Simulation summary

## Mo(cyclo[CCHCHCHCH])Cp adsorbed on Si-terminated Mo5Si3(110)
rev-vdW-DF2 results
d(Mo_ads–Si_surf), shortest: 2.56 Å
d_min(Mo_ads-Mo_surf): 3.27 Å
d(C_ads–Mo_surf), shortest: 2.25 Å
maximum Mo-C bond length within the adsorbate: 2.43 Å
r_max(C–C), adsorbate-internal bonds: 1.47 Å

## MoOCl4 adsorbed on Si-terminated tetragonal MoSi2(112) precovered with 16.9 Si per nm², 1.24 nm² cell
rev-vdW-DF2 results
remark: the surface itself rearranges; the layer rearranges into a lower form than its reference; the layer has a lower arrangement that the search missed
d(Mo_ads–Si_surf), shortest: 2.55 Å
d(Cl_ads–Si_surf), shortest: 2.54 Å
d(O_ads–Si_surf), shortest: 1.69 Å
maximum Mo-Cl bond length within the adsorbate: 2.49 Å
adsorbate Mo–O bond length: 1.86 Å

## MoOI2 adsorbed on Si-terminated Mo3Si(110)
rev-vdW-DF2 results
d(Mo_ads–Si_surf), shortest: 2.42 Å
d_min(Mo_ads-Mo_surf): 2.70 Å
d(I_ads–Si_surf), shortest: 2.97 Å
d(I_ads–Mo_surf), shortest: 2.97 Å
d(O_ads–Si_surf), shortest: 1.74 Å
d(O_ads–Mo_surf), shortest: 2.17 Å